DFT results

| crystal | space group | case | method | remark | result | expt. |
|---|---|---|---|---|---|---|
| Al2SbAs | P-4m2 | - | SevenNet-l3i5 (machine-learned potential) | without LO-TO splitting | ω_max(Γ) 330 1/cm | - |
| MnFe3 | P2/m | - | PET-OMat-S (machine-learned potential) | without LO-TO splitting | ω_max(Γ) 313 1/cm | - |
| NbP | P-6m2 | (0001) in-plane biaxial strain of +1% | SCAN | - | electronic density of states near the Fermi level (within about 0.2 eV) 0.234 states/eV per atom; average v_F 3.508 10⁵ m/s; strain energy 2.645 meV atom⁻¹; average in-plane stress (tensile positive) 2.844 GPa | - |
| CsCrP2Te7 | C2 | under uniaxial strain of -2% in the [100] direction | GGA-PBE | - | computed VBM–CBM gap 0.29 eV | - |
| InSbS3 | R3m | - | PBE+D3(BJ) | - | enthalpy of formation -0.50 eV/atom | - |
| MgZnSiO4 | I212121 | [010]–[100] shear strain: +3% | SevenNet-l3i5 (machine-learned potential) | - | strain energy 2.099 meV atom⁻¹; shearing stress 1.907 GPa | - |
| W2MoO9 | Cmmm | [010] axis strained by +2%, remaining dimensions unchanged | GGA-PBE | doubtful: the gap is so narrow that the bands may be crossed or inverted | computed minimum direct energy gap 0.851 eV | - |
| Pd | Cmcm | - | WC | - | electronic density of states near the Fermi level (within about 0.2 eV) 1.693 states/eV per atom; average v_F 3.111 10⁵ m/s | - |
| Pb4SnSe5 | I4/mmm | - | GGA-PBE | - | a-axis lattice constant 4.376 Å; cell parameter along the c axis 30.95 Å; density 7.522 g/cm3; mean nearest-neighbour distance 3.071 Å; minimum first-shell coordination distance d_min of Se 3.036 Å; maximum distance from Se to its first-shell neighbors 3.142 Å | - |
| CoNiIn2 | P4/mmm | (100) in-plane biaxial strain of +1% | WC | - | magnetic moment 0.12 Bohr magnetons per atom | - |
| zinc-blende SiC | - | - | SevenNet-0 (machine-learned potential) | - | energy relative to the P63mc phase -3.00 meV atom⁻¹ | - |
| Ta2O5 | Pbam | - | GGA-PBE | - | a-axis lattice constant 5.778 Å; unit-cell parameter b 12.03 Å; cell parameter along the c axis 3.616 Å; density 5.839 g/cm3; mean nearest-neighbour distance 1.873 Å | Ta2O5 (phase not stated): density 8.2 g/cm³ (printed as specific gravity) |